With DD-r2SCAN, we obtain for interstitial Fe in 4H-SiC in P63mc (net spin 1 μB at charge -1 and 0 μB at charge -2) (remark: such values missed their lab check) a relaxation energy (charge -1, from the geometry of charge -2) of 0.35 eV, a Huang Rhys factor (charge -1, from the geometry of charge -2) of 5.1, an effective phonon energy (charge -1, along the -1/-2 configuration coordinate) of 60 meV, a relaxation energy (charge -2, from the geometry of charge -1) of 0.33 eV, a Huang Rhys factor (charge -2, from the geometry of charge -1) of 4.8 and an effective phonon energy (charge -2, along the -1/-2 configuration coordinate) of 59 meV.
With HSE06, we obtain for Ir on Al's site in alpha-Al2O3 in R-3c (net spin 2 μB at charge -2 and 1 μB at charge -3) (remark: one charge is never the lowest (negative U); the spin is unsure; from an extrapolated curve; such values missed their lab check) a relaxation energy (charge -3, from the geometry of charge -2) of 3.19 eV.
Calculations on Ga on Hf's site in HfZrO4 in Pc (net spin 2 μB at charge +1 and 1 μB at charge 0, in a metastable form at charge +1) with HSE06 (remark: the same atoms are lower as another defect; from an extrapolated curve; such values missed their lab check) yield a relaxation energy (charge +1, from the geometry of charge 0) of 0.95 eV and a Huang Rhys factor (charge +1, from the geometry of charge 0) of 29.
With HISS, we obtain for a zinc-vacancy complex in diamond cubic Si in Fd$\bar{3}$m (net spin moment: 1 μB for charge -1, 2 μB for charge -2, metastable defect configuration for charge -2) (remark: it has rearranged away from the named sites; the spin is unsure; such values missed their lab check) a relaxation energy (charge -1, from the geometry of charge -2) of 0.11 eV and a relaxation energy (charge -2, from the geometry of charge -1) of 0.22 eV.
With r2SCAN, we obtain for sulfur on the oxygen site in baddeleyite (ZrO$_{2}$) (O site surrounded by 3 Zr atoms averaging 2.09 Å away, m$_{tot}$(q = +6) = 0 μB, m$_{tot}$(q = +5) = 1 μB, q = +5 not in its ground-state configuration) (remark: it has rearranged away from the named sites; one charge is never the lowest (negative U); an unsure charge correction; from an extrapolated curve; such values missed their lab check) a relaxation energy (charge +5, from the geometry of charge +6) of 0.67 eV and a Huang Rhys factor (charge +5, from the geometry of charge +6) of 14.
Calculations on a pair made of gallium on the silicon site and an interstitial hydrogen atom in alpha-quartz SiO$_{2}$ (spin-polarized, total moment 0 μB at charge state 0 and 1 μB at charge state -1) with HISS (remark: it has rearranged away from the named sites; one charge is never the lowest (negative U); such values missed their lab check) yield a relaxation energy (charge 0, from the geometry of charge -1) of 3.00 eV.
Calculations on cadmium on the hafnium site in monoclinic HfO$_{2}$ in P2$_{1}$/c (spin-polarized, total moment 2 μB at charge state +2 and 1 μB at charge state +1) with HISS (remark: the same atoms are lower as another defect; such values missed their lab check) yield a relaxation energy (charge +2, from the geometry of charge +1) of 1.26 eV, a Huang Rhys factor (charge +2, from the geometry of charge +1) of 40, an effective phonon energy (charge +2, along the +2/+1 configuration coordinate) of 27 meV, a relaxation energy (charge +1, from the geometry of charge +2) of 1.40 eV, a Huang Rhys factor (charge +1, from the geometry of charge +2) of 41 and an effective phonon energy (charge +1, along the +2/+1 configuration coordinate) of 30 meV.
Calculations on a vacant nitrogen site in β-Si$_{3}$N$_{4}$ (3-fold Si-coordinated N site, mean distance 1.74 Å, total magnetic moment 1 μB for q = -2 and 0 μB for q = -3) with HISS (remark: a lower electronic state was found; such values missed their lab check) yield a relaxation energy (charge -2, from the geometry of charge -3) of 1.14 eV, a Huang Rhys factor (charge -2, from the geometry of charge -3) of 19, an effective phonon energy (charge -2, along the -2/-3 configuration coordinate) of 52 meV, a relaxation energy (charge -3, from the geometry of charge -2) of 1.01 eV, a Huang Rhys factor (charge -3, from the geometry of charge -2) of 16 and an effective phonon energy (charge -3, along the -2/-3 configuration coordinate) of 54 meV.
With DD-r2SCAN, we obtain for zirconium on the aluminum site in w-AlN (spin-polarized, total moment 0 μB at charge state +1 and 1 μB at charge state 0) (remark: such values missed their lab check) a relaxation energy (charge +1, from the geometry of charge 0) of 0.85 eV, a Huang Rhys factor (charge +1, from the geometry of charge 0) of 16, an effective phonon energy (charge +1, along the +1/0 configuration coordinate) of 44 meV, a relaxation energy (charge 0, from the geometry of charge +1) of 0.82 eV, a Huang Rhys factor (charge 0, from the geometry of charge +1) of 17 and an effective phonon energy (charge 0, along the +1/0 configuration coordinate) of 42 meV.
With HISS, we obtain for an indium–oxygen divacancy in InGaZnO$_{4}$ in P2/m (cation-ordered, In site with 6 O neighbours (mean 2.19 Å) and O site with 3 In + 1 Zn neighbours (mean 2.12 Å), moment 1 μB in charge state +2 and 2 μB in charge state +1, metastable configuration at charge +2) (remark: may be a broken-symmetry spin state; one charge is never the lowest (negative U); from an extrapolated curve; such values missed their lab check) a relaxation energy (charge +2, from the geometry of charge +1) of 1.20 eV and a Huang Rhys factor (charge +2, from the geometry of charge +1) of 36.
Calculations on a pair made of gallium on the silicon site and a vacant silicon site in zinc-blende Si$_{0.5}$Ge$_{0.5}$ (ordered alloy, total magnetic moment 1 μB for q = -2 and 0 μB for q = -3) with HSE06 (remark: the same atoms are lower as another defect; the pair isn't bound at some charges; such values missed their lab check) yield a relaxation energy (charge -2, from the geometry of charge -3) of 0.14 eV, a Huang Rhys factor (charge -2, from the geometry of charge -3) of 9.6, an effective phonon energy (charge -2, along the -2/-3 configuration coordinate) of 14 meV, a relaxation energy (charge -3, from the geometry of charge -2) of 0.14 eV, a Huang Rhys factor (charge -3, from the geometry of charge -2) of 9.8 and an effective phonon energy (charge -3, along the -2/-3 configuration coordinate) of 14 meV.
With HSE06, we obtain for vanadium (V, which isn't a vacancy) on In's site in bixbyite In2O3 in Ia-3 (on the In site with 6 O neighbours at a mean 2.19 Å, net spin 1 μB at charge +1 and 2 μB at charge 0) (remark: such values missed their lab check) a relaxation energy (charge +1, from the geometry of charge 0) of 1.05 eV, a Huang Rhys factor (charge +1, from the geometry of charge 0) of 20, an effective phonon energy (charge +1, along the +1/0 configuration coordinate) of 50 meV and an effective phonon energy (charge 0, along the +1/0 configuration coordinate) of 46 meV.